DFT results

Q: What does r2SCAN+rVV10//rev-vdW-DF2 give for Ru(acac) adsorbed on Al-terminated RuAl(100) (acac: acetylacetonate) (remark: the same calculation in rev-vdW-DF2 missed its lab check)?
A: The formation energy (reference phases: Ru(s), CH4(g), H2O(g), H2(g)) is 4.90 eV.

Q: What does r2SCAN give for fluorine incorporated in place of oxygen in an amorphous oxide of In, Ga and Zn in the atomic ratio 1:1:2 (at an O site originally bonded to Zn at 1.98 Å, In at 2.11 Å, Zn at 2.13 Å, In at 2.21 Å, Fermi level at the conduction band minimum, against ½F2 and ½O2) (remark: a learned potential made the glass; not checked against measurements; one site in one model)?
A: The formation energy in charge state +1 is -0.85 eV.

Task: estimate the HSE06 result for an O vacancy holding one H in amorphous In-Ga-Zn oxide (In:Ga:Zn = 4:1:1) (mean over 3 sites with 3 In around the site, Fermi level at the conduction band minimum, against ½O2 and ½H2) (remark: a learned potential made the glass; not checked against measurements).
Answer: formation energy in charge state +1 2.58 eV

Q: What does r2SCAN+rVV10//rev-vdW-DF2 give for CH3O* on tetragonal MoSi2(110) (Mo/Si termination) (remark: the same calculation in rev-vdW-DF2 missed its lab check)?
A: The formation energy E_f with respect to gaseous CH4, H2O and H2 is 0.30 eV.

Q: What does rev-vdW-DF2 give for MoF2* on Si-terminated Mo3Si(110) (remark: this method missed its lab check)?
A: The formation energy relative to Mo(s), HF(g) and H2(g) is -1.17 eV.

Task: estimate the r2SCAN+rVV10//rev-vdW-DF2 result for adsorbed B atom on Rh(211) (remark: the same calculation in rev-vdW-DF2 missed its lab check; the slab's lower magnetic state isn't used).
Answer: E_f (vs. BH3(g), H2(g)) -2.36 eV

Task: estimate the optB88-vdW//rev-vdW-DF2 result for adsorbed BCl2 on Ir(111) (remark: the same calculation in rev-vdW-DF2 missed its lab check).
Answer: formation energy E_f with respect to gaseous HCl, BH3 and H2 -3.18 eV

Task: estimate the HISS result for an H2O impurity (one molecule, intact or as two OH) in amorphous 3:2:1 In-Ga-Zn oxide (at a site beside a void where it rests at charge 0 as two hydroxyls, with O bonded to Ga at 1.88 Å, In at 2.24 Å, and O bonded to Ga at 1.98 Å, In at 2.19 Å, In at 2.37 Å, Fermi level at the conduction band minimum, against water vapour) (remark: a learned potential made the glass; not checked against measurements, and a related check on crystals missed; without dispersion; one site in one model).
Answer: formation energy in charge state 0 -1.35 eV

Q: What does HSE06 give for nitrogen incorporated in place of oxygen in an amorphous In-Ga-O network (In-to-Ga ratio of 1 to 2) (at an O site originally bonded to Ga at 1.94 Å, Ga at 1.97 Å, In at 2.19 Å, Fermi level at the conduction band minimum, against ½N2 and ½O2) (remark: a learned potential made the glass; not checked against measurements, and a related check on crystals missed; a single hole may be bound too weakly; one site in one model)?
A: The formation energy in charge state 0 is 4.74 eV.

Q: What does HSE06 give for a near-interface Si_C defect in SiO2/4H-SiC(11-20) (3.7 Å into the 4H-SiC from interface 2, at a site bonded to 4 Si, Fermi level at the VBM of 4H-SiC, against Si and graphite) (remark: one site in one model; includes a wider rearrangement of the stack; not converged with the cell's size; its depth differs with its charge; not checked against measurements)?
A: The defect formation energy in charge state +4 is -0.87 eV, the defect formation energy in charge state +3 is -0.07 eV and the defect formation energy in charge state +2 is 0.78 eV.

Task: estimate the r2SCAN+rVV10//rev-vdW-DF2 result for SiH3 on Si/Ru(0001) at an Si precoverage of 11.8 atoms/nm² (1.02 nm² cell) (remark: the same calculation in rev-vdW-DF2 missed its lab check on clean surfaces; the surface itself rearranges; the layer rearranges into a lower form than its reference).
Answer: E_f (vs. SiH4(g), H2(g)) -1.13 eV and shift in adsorption energy vs. the clean surface (positive if weaker) 1.85 eV

Q: What does RPBE on r2SCAN geometries give for a neutral C vacancy in TaC (Fm-3m) (rich limits set by the pure elements or spontaneous vacancies, ignoring other compounds) (remark: not checked against measurements)?
A: The defect formation energy (Ta-rich) is 0.00 eV and the defect formation energy (C-rich) is 0.42 eV.

Task: estimate the rev-vdW-DF2 result for Al(CH3)Cp adsorbed on Al/Ni-terminated NiAl(110) (remark: this method missed its lab check).
Answer: formation energy relative to Al(s), CH4(g) and H2(g) 5.24 eV

Task: estimate the HSE06 result for fluorine incorporated in place of oxygen in an amorphous In-Zn-O network (In-to-Zn ratio of 2 to 1) (at an O site originally bonded to Zn at 1.87 Å, In at 2.04 Å, Zn at 2.05 Å, Fermi level at the conduction band minimum, against ½F2 and ½O2) (remark: a learned potential made the glass; not checked against measurements; one site in one model).
Answer: formation energy in charge state +1 -1.57 eV

Q: What does RPBE//rev-vdW-DF2 give for Ti(cyclo[CCHCHCHCHCH]) adsorbed on Al-terminated Al3Ti(110) (remark: the same calculation in rev-vdW-DF2 missed its lab check)?
A: The formation energy relative to Ti(s), CH4(g) and H2(g) is 7.19 eV.

Q: What does DD-PBE0 give for nitrogen incorporated in place of oxygen in an amorphous Ga-Zn-O network (Ga-to-Zn ratio of 1 to 5) (at an O site originally bonded to Ga at 1.82 Å, Ga at 1.84 Å, Zn at 1.98 Å, Fermi level at the conduction band minimum, against ½N2 and ½O2) (remark: a learned potential made the glass; not checked against measurements, and a related check on crystals missed; a single hole may be bound too weakly; one site in one model)?
A: The formation energy in charge state 0 is 4.75 eV.

Task: estimate the DD-PBE0 result for V_O containing one H in amorphous In_5Ga_1Zn_3O_x (mean over sites, Fermi level at the conduction band minimum, against ½O2 and ½H2) (remark: a learned potential made the glass; not checked against measurements).
Answer: formation energy in charge state +1 3.19 eV

Q: What does RPBE//rev-vdW-DF2 give for N adsorbed on the Co/Si-terminated CoSi(100) surface with 15.4 preadsorbed Si atoms per nm² (1.17 nm² cell) (remark: the same calculation in rev-vdW-DF2 missed its lab check on clean surfaces; the surface itself rearranges)?
A: The E_f (vs. NH3(g), H2(g)) is -0.06 eV and the shift in adsorption energy vs. the clean surface (positive if weaker) is -1.23 eV.

Task: estimate the optB88-vdW//rev-vdW-DF2 result for CHOH on Al-terminated gamma-TiAl(110) (remark: the same calculation in rev-vdW-DF2 missed its lab check; some starts fell apart, so it may be short-lived).
Answer: formation energy E_f with respect to gaseous CH4, H2O and H2 1.49 eV

Task: estimate the r2SCAN+rVV10//rev-vdW-DF2 result for CHNH2 adsorbed on Al-terminated Al3Ta(110) (remark: the same calculation in rev-vdW-DF2 missed its lab check).
Answer: formation energy E_f with respect to gaseous CH4, NH3 and H2 1.46 eV

Q: What does rev-vdW-DF2 give for CHNH on Ni-terminated delta-Ni2Si(100) (axes b < a < c) (remark: this method missed its lab check)?
A: The formation energy E_f with respect to gaseous CH4, NH3 and H2 is 1.20 eV.

Task: estimate the RPBE//rev-vdW-DF2 result for CH3CHCHC adsorbed on Ru/Si-terminated CsCl-type RuSi(110) (remark: the same calculation in rev-vdW-DF2 missed its lab check).
Answer: E_f (vs. CH4(g), H2(g)) 5.15 eV

Task: estimate the RPBE//rev-vdW-DF2 result for adsorbed CH3N(C)CH2 on Ni(111) (remark: the same calculation in rev-vdW-DF2 missed its lab check).
Answer: formation energy E_f with respect to gaseous CH4, NH3 and H2 4.93 eV

Task: estimate the HSE06 result for hydrogen interstitial near the heterointerface of an amorphous HfO2 film on amorphous SiO2 (2.5 Å into the amorphous SiO2 from interface 2, bonded to 1 O at charge +1, bonded to 1 Si at charge -1, Fermi level at the VBM of amorphous HfO2, against H2 molecules) (remark: one site in one model; includes a wider rearrangement of the stack; not checked against measurements).
Answer: defect formation energy in charge state +1 -3.38 eV